We ran rev-vdW-DF2 on Al(CH3CH(CH2)CH3)2Cp adsorbed on Al/Cu-terminated η2-CuAl(001) (axes b < c < a) (remark: this method missed its lab check on binding energies; an adsorbate's ring lies on the surface, and has nearly left its metal) and found that its G_ads (harmonic), 10 Pa, 200 °C is -0.19 eV, its G_ads (harmonic), 10 Pa, 300 °C is 0.15 eV and its G_ads (harmonic), 10 Pa, 400 °C is 0.49 eV.
When CH₃CHCHN(CH₃)CH₃* on Al/Cu-terminated θ-CuAl₂(101) is calculated with optB88-vdW//rev-vdW-DF2 (remark: the same calculation in rev-vdW-DF2 missed its lab check on binding energies), the G_ads (harmonic), 10 Pa, 200 °C is 0.33 eV, the G_ads (harmonic), 10 Pa, 300 °C is 0.60 eV and the G_ads (harmonic), 10 Pa, 400 °C is 0.87 eV.
When Al(CH3CH(CH2)CH3)F2 adsorbed on Al-terminated D023-ZrAl3(110) is calculated with optB88-vdW//rev-vdW-DF2 (remark: the same calculation in rev-vdW-DF2 missed its lab check on binding energies), the G_ads (harmonic), 10 Pa, 200 °C is -0.82 eV, the G_ads (harmonic), 10 Pa, 300 °C is -0.53 eV and the G_ads (harmonic), 10 Pa, 400 °C is -0.25 eV.